| crystal | case | method | remark | result |
|---|---|---|---|---|
| cleavage of the Si–Si bond in the Si cluster model SiH2(OH)-SiF3 by aqueous OH⁻ | 3 further explicit waters, etchant at 1 mol/L, associative path | LC-ωPBE-D3(BJ)/SMD//B3LYP-D4 | this method missed its lab check; the change with temperature is unreliable | log10 k (Eyring, per bond, k in s⁻¹, 80 °C, 1 M etchant) 5.4 |
| HF-assisted hydrolysis of the Si–F bond in Si(OSiH3)(OH)2–F (a cluster model of fluorinated SiO2) in aqueous solution | 3 further explicit waters, etchant at 1 mol/L, associative path | r2SCAN-D4/SMD//B3LYP-D4 | this method missed its lab check; the change with temperature is unreliable | log10 k (Eyring, per bond, k in s⁻¹, 80 °C, 1 M etchant) 1.2 |
| hydrolytic cleavage of the Si–N bond of Si(NH2)2-NH in the cyclic silicon nitride cluster Si(NH2)2NH(SiH2NH)2 by aqueous acid (H3O⁺) | 3 further explicit waters, etchant at 1 mol/L, associative path | PBE0-D3(BJ)/SMD//B3LYP-D4 | this method missed its lab check; the change with temperature is unreliable; probably overstates the barrier, as another protonated group would leave first; another path, with a much lower barrier, may be taken instead; ωB97M-V's Si-N barriers are far below those from measured etch rates | log10 k (Eyring, per bond, k in s⁻¹, 80 °C, 1 M etchant) 3.8; log10 k (Eyring, per bond, k in s⁻¹, 160 °C, 1 M etchant) 5.2 |
| the aqueous cleavage of the Si-Si bond of Si(OH)3-SiH3 (a cluster model of silicon) by F⁻ | 3 further explicit waters, etchant at 1 mol/L, associative path | LC-ωPBE-D3(BJ)/SMD//B3LYP-D4 | this method missed its lab check; the change with temperature is unreliable | log10 k (Eyring, per bond, k in s⁻¹, 80 °C, 1 M etchant) 0.7 |
| aqueous cleavage of the Sn-O bond of Sn(OH)3-OSn(OH)2CH3 (a cluster model of a tin-oxo resist) by H2O2 (keeping its O-O bond) | 3 further explicit waters, etchant at 1 mol/L, a path on which the metal first binds the new group | r2SCAN-D4/SMD//B3LYP-D4 | this method missed its lab check; the change with temperature is unreliable; rough, as its top isn't a saddle; the metal has fewer neighbors than in many solids, so may react far more easily than its film; the metal may hold too few waters; ωB97M-V's barriers on metals are below measured ones; forms with a further bridge, which can be much lower, were left out | log10 k (Eyring, per bond, k in s⁻¹, 80 °C, 1 M etchant) 6.5 |
| the aqueous cleavage of the Sn-O bond of Sn(OH)3-OSn(OH)3 (a cluster model of SnO2) by HCl | 3 further explicit waters, etchant at 1 mol/L, its parts already together, a path on which the metal first binds the new group | PBE0-D3(BJ)/SMD//B3LYP-D4 | this method missed its lab check; the change with temperature is unreliable; the metal has fewer neighbors than in many solids, so may react far more easily than its film; the metal may hold too few waters; ωB97M-V's barriers on metals are below measured ones; forms with a further bridge, which can be much lower, were left out | log10 of the Eyring rate constant per bond (s⁻¹) at 80 °C and 1 M preassociated etchant 6.4 |
| breaking of the Ge-Si bond in a cluster model of SiGe, GeF3-SiH3, on reaction with HF2⁻ in the aqueous phase | 3 further explicit waters, etchant at 1 mol/L, associative path | r2SCAN-D4/SMD//B3LYP-D4 | this method missed its lab check; the change with temperature is unreliable; ωB97M-V's barriers for Ge and SiGe are far above those from measured etch rates | log10 k (Eyring, per bond, k in s⁻¹, 80 °C, 1 M etchant) -4.4 |
| aqueous cleavage of the Ti-N bond of Ti(OH)3-NHTi(OH)3 (a cluster model of the oxidised surface of a nitride of Ti) by HO2⁻ (keeping its O-O bond) | 3 further explicit waters, etchant at 1 mol/L, a path on which the metal first binds the new group | ωB97M-V/C-PCM//B3LYP-D4 | this method missed its lab check; the change with temperature is unreliable; a lower path may exist; the metal has fewer neighbors than in many solids, so may react far more easily than its film; the metal may hold too few waters; ωB97M-V's barriers on metals are below measured ones; forms with a further bridge, which can be much lower, were left out | log10 k (Eyring, per bond, k in s⁻¹, 80 °C, 1 M etchant) 8.0 |
| the aqueous cleavage of the Si-O bond of Si(OH)2-O in the ring Si(OH)2O(SiH2O)2 (a cluster model of strained SiO2) by HF2⁻ | 3 further explicit waters, etchant at 1 mol/L, associative path | PBE0-D3(BJ)/SMD//B3LYP-D4 | this method missed its lab check; the change with temperature is unreliable | log10 k (Eyring, per bond, k in s⁻¹, 80 °C, 1 M etchant) 4.3 |
| breaking of the Ge-Si bond in a cluster model of SiGe, GeH(GeH3)2-SiH3, on reaction with HF2⁻ in the aqueous phase | 3 further explicit waters, etchant at 1 mol/L, direct path with no adduct | PBE0-D3(BJ)/SMD//B3LYP-D4 | this method missed its lab check; the change with temperature is unreliable; ωB97M-V's barriers for Ge and SiGe are far above those from measured etch rates | log10 k (Eyring, per bond, k in s⁻¹, 80 °C, 1 M etchant) -15.7 |
| aqueous oxidation of the Si-As bond of SiH2(OH)-AsH2 (a cluster model of arsenic-doped silicon) by peracetic acid | 3 further explicit waters, etchant at 1 mol/L, multistep oxidation | LC-ωPBE-D3(BJ)/SMD//B3LYP-D4 | this method missed its lab check; the change with temperature is unreliable; B3LYP-D4 and ωB97M-V disagree, so the saddle may be misplaced | log10 k (Eyring, per bond, k in s⁻¹, 80 °C, 1 M etchant) -4.9 |
| aqueous cleavage of the Si-O bond of Si(OH)3-OPO(OH)2 (a cluster model of phosphosilicate glass) by water (helped by H3PO4) | 3 further explicit waters, etchant at 1 mol/L, associative path | r2SCAN-D4/SMD//B3LYP-D4 | this method missed its lab check; the change with temperature is unreliable | log10 k (Eyring, per bond, k in s⁻¹, 80 °C, 1 M etchant) 5.3; log10 k (Eyring, per bond, k in s⁻¹, 160 °C, 1 M etchant) 6.1 |